Calculated properties

| crystal | space group | system | method | remark | result | measured |
|---|---|---|---|---|---|---|
| CB4Cl6O | R3m, No. 160 | - | LDA | - | direction-averaged hole mass m_h (harmonic mean) 4.615 m_e | - |
| Ta4Fe2NiPtSn4 | I-4, No. 82 | - | LDA | - | direction-averaged hole mass m_h (harmonic mean) 1.154 m_e | - |
| Cu2ZnI4 | Fmm2, No. 42 | - | PBEsol | doubtful: it relaxed to a cell whose proportions differ from the given one's by over 8% | direction-averaged hole mass m_h (harmonic mean) 0.542 m_e | - |
| Sn3Ge2Si7 | P3m1, No. 156 | - | r2SCAN | - | direction-averaged hole mass m_h (harmonic mean) 0.133 m_e | - |
| C6FCl2N3O6 | C2, No. 5 | at 1.5 GPa | r2SCAN+D3(BJ) | doubtful | direction-averaged hole mass m_h (harmonic mean) 3.891 m_e | - |
| Y2Al3BN6 | R3, No. 146 | - | SCAN+rVV10 | doubtful | direction-averaged hole mass m_h (harmonic mean) 1.051 m_e | - |
| KYHfTiO6 | F-43m, No. 216 | at 4 GPa | r2SCAN | doubtful | direction-averaged hole mass m_h (harmonic mean) 1.213 m_e | - |
| CsTlCu2Br4 | I222 | - | PBEsol | - | direction-averaged hole mass m_h (harmonic mean) 2.371 m_e | - |
| α-cristobalite germanium dioxide | - | [100]–[001] shear strain: +2.4% | r2SCAN | - | direction-averaged hole mass m_h (harmonic mean) 2.642 m_e; strain-induced change in total energy 1.201 meV atom⁻¹; σ_shear 1.102 GPa | - |
| InScZnO4 | R3m, No. 160 | (0001) in-plane biaxial strain of +2% | PBEsol | doubtful | direction-averaged hole mass m_h (harmonic mean) 0.742 m_e | - |
| chalcostibite copper antimony disulfide | - | under uniaxial strain of -3.6% in the [010] direction | PBEsol | - | direction-averaged hole mass m_h (harmonic mean) 0.710 m_e; strain-induced change in total energy 7.347 meV atom⁻¹; uniaxial stress (+ tensile, − compressive) -3.246 GPa | - |
| Li2HgSnS2Se2 | Fmm2, No. 42 | - | PBEsol | - | direction-averaged hole mass m_h (harmonic mean) 0.408 m_e; G_H 13.89 GPa; VRH-averaged elastic modulus E 37.00 GPa; VRH Poisson's ratio 0.332; longitudinal wave speed c_L in a polycrystal 3.383 km/s | - |
| RbMg4As3 | P4/mmm, No. 123 | in the RbMg4Sb3 lattice | LDA | - | direction-averaged hole mass m_h (harmonic mean) 0.746 m_e | - |
| TlInCl6 | C2, No. 5 | -3.6% biaxial strain parallel to (001), zero out-of-plane strain | r2SCAN+D3(BJ) | doubtful | direction-averaged hole mass m_h (harmonic mean) 1.955 m_e | - |
| Mg2Pb3S3Se2 | Imm2, No. 44 | +2% biaxial strain parallel to (001), zero out-of-plane strain | PBEsol | - | direction-averaged hole mass m_h (harmonic mean) 0.267 m_e; strain-induced change in total energy 7.590 meV atom⁻¹; avg. in-plane stress (+ = tension) 2.511 GPa | - |
| CaPbTl2Se2I2 | R3m, No. 160 | - | LDA | - | direction-averaged hole mass m_h (harmonic mean) 0.341 m_e | - |
| BiGaO3 | P4mm, No. 99 | - | r2SCAN+D3(BJ) | - | direction-averaged hole mass m_h (harmonic mean) 0.697 m_e | - |
| Li3AuI4 | Amm2, No. 38 | in the Li3AgI4 lattice | r2SCAN | - | direction-averaged hole mass m_h (harmonic mean) 0.747 m_e | - |
| Mg2TeSO8 | P-4m2, No. 115 | - | r2SCAN | doubtful | direction-averaged hole mass m_h (harmonic mean) 3.300 m_e | - |
| ordered Sr0.5Ca0.5LaAgSe3 | Pm, No. 6 | - | PBEsol | - | direction-averaged hole mass m_h (harmonic mean) 0.596 m_e | - |
| ordered InSe0.5S0.5 | P-6m2, No. 187 | +2% biaxial strain parallel to (0001), zero out-of-plane strain | r2SCAN+D3(BJ) | - | direction-averaged hole mass m_h (harmonic mean) 0.247 m_e; strain-induced change in total energy 6.600 meV atom⁻¹; avg. in-plane stress (+ = tension) 1.847 GPa | - |
| LiSeAsS | Cm | -0.5% biaxial strain in the (100) plane | PBEsol | - | direction-averaged hole mass m_h (harmonic mean) 0.219 m_e; median optical transition energy E_med 1.080 eV | - |
| ilmenite NiTiO3 | R-3 | - | HSE06 | - | direction-averaged hole mass m_h (harmonic mean) 1.346 m_e; largest local magnetic moment (spin contribution) 1.720 Bohr magnetons | ordered moment 2.3 μB (for Ni, neutron diffraction) |
| 33R-silicon carbide | - | (10-10) in-plane biaxial strain of -2.4% | r2SCAN | - | direction-averaged hole mass m_h (harmonic mean) 0.579 m_e; strain-induced change in total energy 22.50 meV atom⁻¹; avg. in-plane stress (+ = tension) -15.00 GPa | unstrained SiC (6H, P63mc): hole mass 1 m_e |
| CsScH2P2O8 | P21/c | - | HSE06 | doubtful | direction-averaged hole mass m_h (harmonic mean) 2.748 m_e | - |
| C3H12AlN | R3m, No. 160 | at 2 GPa | r2SCAN+D3(BJ)-ATM | doubtful | direction-averaged hole mass m_h (harmonic mean) 2.957 m_e | - |
| SnPt2S3Se3 | P3m1, No. 156 | (0001) in-plane biaxial strain of -0.8% | r2SCAN+D3(BJ) | - | direction-averaged hole mass m_h (harmonic mean) 1.497 m_e; strain-induced change in total energy 1.601 meV atom⁻¹; avg. in-plane stress (+ = tension) -1.516 GPa | - |
| C4H9Cl2F3O3PSSb | P21/c, No. 14 | - | optB88-vdW | - | direction-averaged hole mass m_h (harmonic mean) 3.400 m_e | - |
| LiHTe | Pmc21, No. 26 | +2.25% biaxial strain parallel to (100), zero out-of-plane strain | LAK | - | direction-averaged hole mass m_h (harmonic mean) 0.645 m_e | - |
| NaLiZrF6 | P312, No. 149 | - | r2SCAN | doubtful | direction-averaged hole mass m_h (harmonic mean) 6.703 m_e | - |
| BAlN2 | Pca21, No. 29 | - | r2SCAN | - | direction-averaged hole mass m_h (harmonic mean) 0.636 m_e | - |
| C11H13ClN2O | P-1, No. 2 | under uniaxial strain of +1% in the [100] direction | r2SCAN+D4 | doubtful | direction-averaged hole mass m_h (harmonic mean) 5.407 m_e | - |